DFT results

Crystal, Space group, System, observed, Functional, Remark, Result
SrCaSnO4, Cmcm, -, -, LAK, doubtful: it includes the strain energy of another functional's geometry, formation energy -2.66 eV per atom
SrCaAl2O5, Cm, -, -, HSE06 hybrid DFT, -, computed smallest direct gap 4.924 eV; median energy of the optical transitions 11.93 eV
CoPd3, "P4/nmm, tetragonal", constrained to the CoNi3 lattice, "unstrained CoPd3 (phase not stated): saturation moment per atom = 0.85 μB (extrapolated to 0 K and infinite field, magnetic induction)", PBEsol+SOC, -, net magnetic moment 0.42 μB per atom
Zr3CuAs, "Cmcm, orthorhombic", -, -, r2SCAN meta-GGA, doubtful: it relaxed to a cell whose proportions differ from the given one's by over 8%, elastic Debye temperature 273.5 K
GdNiSi, "I41md, tetragonal", -, -, r2SCAN meta-GGA, -, net magnetic moment 2.43 μB per atom
HfZrCo2B6, "C2/m, monoclinic", -, -, DFT (PBEsol), -, formation energy -0.73 eV per atom
FePt3, "R-3m, rhombohedral", -, -, EAM (force field), -, bulk modulus 245 GPa
HfZr2PtAu2Al3, Amm2, -, -, SevenNet-0 (machine-learned potential), -, lowest optical phonon at the zone centre (negative if imaginary) 58.76 cm⁻¹
Ta2NbAl5, "I4/mmm, tetragonal", -, -, TM, -, formation energy -0.30 eV per atom
Hf2V2C3, "C2/m, monoclinic", -, -, MACE-MPA-0 (machine-learned potential), -, formation energy -0.80 eV per atom
Mo4GaGeC2, "P-6m2, hexagonal", -, -, DFT (PBEsol), -, density of states within about 0.2 eV of the Fermi level 0.525 states/eV per atom
HfCo2NiSi5, "P3m1, trigonal", uniaxially strained by -0.8% along [0001], -, r2SCAN meta-GGA, -, volume 13.8 Å³ per atom
Zn3Sb2, "C2/m, monoclinic", "(010) biaxial strain, ε = +1.2%", -, r2SCAN meta-GGA, -, "energy relative to the unstrained cell 1.755 meV/atom; mean in-plane stress, positive in tension 1.042 GPa"
anticotunnite Mg2Si, -, uniaxially strained by +1.6% along [001], "unstrained Mg2Si (antifluorite, Fm-3m): density = 2 g/cm³", r2SCAN meta-GGA, -, lattice constant a 6.977 Å; lattice constant b 4.166 Å; lattice constant c 8.108 Å; density 2.162 g/cm³; mean distance to the nearest neighbour 2.709 Å; shortest distance from Si to its first shell of neighbours 2.657 Å
Sr2NiO3F, "P4/nmm, tetragonal", -, -, HSE06 hybrid DFT, -, formation energy -2.47 eV per atom
BaLaNiPO6, "Cm, monoclinic", -, -, HSE06 hybrid DFT, -, net magnetic moment 0.20 μB per atom